Q: What does r²SCAN ΔSCF on r²SCAN+rVV10 geometries give for an O atom (bonded to C and Si, and to Ru of the surface; one of 2 alike) of intact adsorbed Si(OEt)4 on O(2×2)/Ru(0001) surface with hcp-site O at 1/4 ML coverage (coverage = 0.99/nm2) (remark: not checked against measurements)?
A: The core-level O 1s binding-energy shift (relative to O bonded to C and Si in gaseous Si(OEt)4, after adding the adsorbate-free surface's work function) is 0.09 eV, the initial-state part of the O 1s shift (relative to O bonded to C and Si in gaseous Si(OEt)4, after adding the adsorbate-free surface's work function) is 2.25 eV and the final-state (screening) part of the O 1s shift (relative to O bonded to C and Si in gaseous Si(OEt)4, after adding the adsorbate-free surface's work function) is -2.16 eV.

Q: What does r²SCAN ΔSCF on r²SCAN+rVV10 geometries give for an O atom (in C3CoNO4; bonded to C; one of 3 alike) of reacted Co(CO)3(NO) (inserted into a surface Si-Si bond) on (2×1)-reconstructed Si(100) surface with each dimer atom capped by one H (coverage = 0.85/nm2) (remark: not checked against measurements; other products may be lower; less sure, as electrons probably drifted into a level that the hole pulls down)?
A: The O 1s BE shift (reference: O attached to C in Co(CO)<sub>3</sub>(NO) vapor) is -2.06 eV and the final-state term of ΔBE(O 1s) vs. gas-phase Co(CO)<sub>3</sub>(NO) (reference O bonded to C) is -1.74 eV.

Task: estimate the LAK ΔSCF on r²SCAN geometries result for an O atom (bonded to 3 Hf at 1.99 to 2.15 Å; 4.1 Å into the amorphous HfO2 from the electrode's outer plane) in a stack of a-HfO<sub>2</sub> between two TiN(001) contacts (5.2 extra O/nm²) (remark: atoms' shifts narrowly missed their lab check; one small model of the interface; the stack has a lower, rebuilt form; the shift's zero is unsure by a few tenths of an eV).
Answer: ΔBE(O 1s) vs. the mean in amorphous HfO<sub>2</sub> at 3–5.5 Å from the metal -0.43 eV

Q: What does HSE06 ΔSCF on r²SCAN+rVV10 geometries give for an O atom (bonded to C, and to Al of the surface) of intact adsorbed acetone on a-Al<sub>2</sub>O<sub>3</sub> (7.2 OH/nm²) (coverage = 0.90/nm2) (remark: not checked against measurements; one small patch, and a learned potential made the glass; the surface is metastable, as it has a lower form; less sure, as electrons probably drifted into a level that the hole pulls down)?
A: The core-level O 1s binding-energy shift (relative to O bonded to C in gaseous acetone) is 0.90 eV.

Task: estimate the HSE06 ΔSCF result for an O atom (bonded to 3 Al at 1.78 to 1.94 Å; 3.5 Å from the defect's centre; 3.7 Å into the amorphous Al2O3 from the interface) at an O vacancy (charge 0; 4.4 Å into the amorphous Al2O3 from the interface) in a stack of all-amorphous Al<sub>2</sub>O<sub>3</sub>-on-SiO<sub>2</sub> stack (remark: atoms' shifts narrowly missed their lab check; one small model of the interface; includes a wider rearrangement of the stack; atoms move off their sites).
Answer: ΔE<sub>B</sub>(O 1s) referenced to the average line position inside the a-Al<sub>2</sub>O<sub>3</sub> layer without the defect 0.23 eV

Q: What does HSE06 ΔSCF give for an O atom (bonded to 2 Si at 1.60 to 1.66 Å with an angle of 150°; 3.7 Å from the defect's centre; 0.9 Å into the amorphous SiO2 from the interface) at a Si dangling bond (backed by three Si, a centre of the Pb family) (charge -1; 0.3 Å into the Si from the interface) in a stack of SiO<sub>2</sub> layer on the (111) surface of silicon (remark: atoms' shifts narrowly missed their lab check; one small model of the interface)?
A: The XPS binding-energy shift of O 1s from the same atom's defect-free value is -0.44 eV.

Q: What does HSE06 ΔSCF on r²SCAN geometries give for an O atom (neighbours Zn at 1.95 Å (which has 4 O), Zn at 2.12 Å (5 O), In at 2.16 Å (5 O), In at 2.17 Å (5 O); 3.87 Å from the defect) at interstitial H (charge -1; as H on metal; nearest metals Zn at 1.6 Å, In at 2.0 Å, Zn at 2.3 Å, Zn at 2.8 Å and In at 3.3 Å) in indium zinc oxide (amorphous, 1 In per 2 Zn) (remark: not checked against measurements; a learned potential made the glass; usually not the lowest form at this charge; without the cell's charged background, about 0.2 eV higher per unit of positive charge)?
A: The core-electron binding energy shift ΔCEBE of O 1s from the O mean in the defect-free film is -0.18 eV.

Task: estimate the r²SCAN ΔSCF result for an O atom (neighbours In at 2.08 Å (which has 6 O), In at 2.10 Å (5 O), In at 2.23 Å (3 O); 2.43 Å from the defect) at an O vacancy holding one H (charge -1; as H on metal; the missing O was bonded to 3 In; nearest metals In at 1.5 Å, In at 2.1 Å, In at 2.4 Å, Zn at 2.4 Å and In at 3.6 Å) in indium zinc oxide (amorphous, 2 In per 1 Zn) (remark: not checked against measurements; a learned potential made the glass; it may ionize in a larger cell; metals trap two of the electrons, and in HSE06 such forms are almost never as stable as charge +1; includes a lasting rearrangement of the glass; without the cell's charged background, about 0.2 eV higher per unit of positive charge).
Answer: core-electron binding energy shift ΔCEBE of O 1s from the O mean in the defect-free film -0.68 eV

Q: What does HSE06 ΔSCF on r²SCAN geometries give for an O atom (of a hydroxyl; neighbours Ga at 1.88 Å (which has 4 O), Zn at 2.09 Å (4 O), Zn at 2.12 Å (5 O); H at 0.976 Å; 0.98 Å from the defect) at interstitial H (charge +1; as a hydroxyl; nearest metals Ga at 2.3 Å, Zn at 2.6 Å, Zn at 2.7 Å, Ga at 2.9 Å and In at 3.1 Å) in amorphous InGaZnO4 of low density (5.53 g/cm³) (remark: a learned potential made the glass; without the cell's charged background, about 0.2 eV higher per unit of positive charge)?
A: The core-electron binding energy shift ΔCEBE of O 1s from the O mean in the defect-free film is 2.64 eV.

Task: estimate the LAK ΔSCF on r²SCAN geometries result for an added O atom (bonded to 3 Al at 1.75 to 1.91 Å; 3.5 Å into the amorphous Al2O3 from the electrode's outer plane) at interstitial O (3.5 Å into the amorphous Al2O3 from the electrode's outer plane) in a stack of Mo(110)/a-Al<sub>2</sub>O<sub>3</sub>/Mo(110) (+6.2 O/nm²) (remark: atoms' shifts narrowly missed their lab check; one small model of the interface; the stack has a lower, rebuilt form; includes a wider rearrangement of the stack; the shift's zero is unsure by a few tenths of an eV).
Answer: O 1s binding energy shift with respect to the average in defect-free amorphous Al<sub>2</sub>O<sub>3</sub> at 3–5.5 Å from the metal -0.29 eV

Q: What does r²SCAN ΔSCF on HSE06 geometries give for an O atom (bonded to 4 Hf at 2.06 to 2.47 Å; 3.6 Å into the amorphous HfO2 from the SiO2/HfO2 interface nearest the channel's upper face) in a stack of HfO<sub>2</sub>/nitrided-SiO<sub>2</sub> gate stack on Si(001) (remark: atoms' shifts narrowly missed their lab check; one small model of the interface; includes this model's interface dipole)?
A: The O 1s core-level shift relative to the mean binding energy inside the amorphous SiO<sub>2</sub> on the channel's top face is -1.22 eV.

Q: What does LAK ΔSCF on r²SCAN geometries give for an O atom (neighbours Zn at 2.01 Å (which has 3 O), Zn at 2.07 Å (4 O), Zn at 2.15 Å (4 O), In at 2.16 Å (5 O); 1.75 Å from the defect) at an O vacancy holding one H (charge +1; as H on metal; the missing O was bonded to 1 In and 3 Zn; nearest metals Zn at 1.7 Å, In at 2.1 Å, Zn at 2.2 Å, Zn at 2.5 Å and Zn at 3.1 Å) in indium zinc oxide (amorphous, 1 In per 3 Zn) (remark: not checked against measurements; a learned potential made the glass; without the cell's charged background, about 0.2 eV higher per unit of positive charge)?
A: The core-electron binding energy shift ΔCEBE of O 1s from the O mean in the defect-free film is 0.35 eV.

Task: estimate the HSE06 ΔSCF on r²SCAN geometries result for an O atom (of a hydroxyl; neighbours Zn at 1.99 Å (which has 4 O), In at 2.12 Å (6 O), In at 2.55 Å (6 O); H at 0.985 Å; 0.98 Å from the defect) at interstitial H (charge +1; as a hydroxyl; nearest metals Zn at 2.5 Å, Zn at 2.7 Å, Ga at 2.8 Å, In at 2.8 Å and In at 2.9 Å) in amorphous 2:2:1 indium-gallium-zinc oxide (remark: a learned potential made the glass; without the cell's charged background, about 0.2 eV higher per unit of positive charge).
Answer: core-electron binding energy shift ΔCEBE of O 1s from the O mean in the defect-free film 1.25 eV

Task: estimate the HSE06 ΔSCF on r²SCAN geometries result for an O atom (neighbours Ga at 1.83 Å (which has 4 O), In at 2.10 Å (5 O), In at 2.13 Å (5 O); 3.0 Å from the defect) at an O vacancy holding one H (charge +1; as H on metal; the missing O was bonded to 3 In and 1 Ga; nearest metals Ga at 1.7 Å, In at 2.2 Å, In at 2.5 Å, Ga at 3.3 Å and In at 3.4 Å) in indium gallium oxide (amorphous, 3 In per 1 Ga) (remark: not checked against measurements; a learned potential made the glass; without the cell's charged background, about 0.2 eV higher per unit of positive charge).
Answer: core-electron binding energy shift ΔCEBE of O 1s from the O mean in the defect-free film 0.03 eV

Task: estimate the r²SCAN ΔSCF on r²SCAN+rVV10 geometries result for an O atom (in C5MoO5; bonded to C; one of 5 alike) of reacted Mo(CO)6 (split into C5MoO5 (on Ge) and CO (on Ge)) on p(2×2) asymmetric-dimer reconstruction of clean Ge(100) (coverage = 0.78/nm2) (remark: not checked against measurements; other products may be lower; less sure, as electrons probably drifted into a level that the hole pulls down).
Answer: core-level O 1s binding-energy shift (relative to O bonded to C in gaseous hexacarbonylmolybdenum) -1.96 eV and final-state (screening) part of the O 1s shift (relative to O bonded to C in gaseous hexacarbonylmolybdenum) -1.79 eV

Task: estimate the RPBE ΔSCF on r²SCAN+rVV10 geometries result for an O atom (bonded to S, and to Mo of the surface; one of 2 alike) of intact adsorbed MeSO3H on bare Mo(110) (coverage 0.89 per nm²) (remark: not checked against measurements; at best metastable, as a reacted form is lower).
Answer: core-level O 1s binding-energy shift (relative to O bonded to S in gaseous MeSO3H, after adding the adsorbate-free surface's work function) -0.83 eV